an O vacancy with 2 Al in place of 2 Hf beside it near the interface of amorphous HfO2 on amorphous SiO2, 1.2 Å into the amorphous HfO2 from interface 1 by DFT (r2SCAN) (remark: one site in one model; one charge is only metastable; includes a wider rearrangement of the stack; the same calculation in HSE06 missed its lab check) → +1/0 trap level above the valence band edge of amorphous HfO<sub>2</sub> -1.37 eV
interstitial-type O defect near the boundary of non-crystalline HfO<sub>2</sub> on non-crystalline Al<sub>2</sub>O<sub>3</sub>, 0.3 Å deep in a-Al<sub>2</sub>O<sub>3</sub> from interface 2, coordination 2 Al + 1 Hf (q = 0), 2 Al + 1 Hf (q = -2) by hybrid DFT (HSE06) (remark: one site in one model; includes a wider rearrangement of the stack; the defect moves or rebonds away from this site; not converged with the cell's size; this method missed its lab check) → 0/-2 trap level above the valence band edge of amorphous HfO<sub>2</sub> 1.97 eV, trap level (0/-2) below E<sub>C</sub> of a-HfO<sub>2</sub> 3.58 eV, 0/-2 trap level above the valence band edge of amorphous Al<sub>2</sub>O<sub>3</sub> 1.74 eV, trap level (0/-2) below E<sub>C</sub> of a-Al<sub>2</sub>O<sub>3</sub> 3.70 eV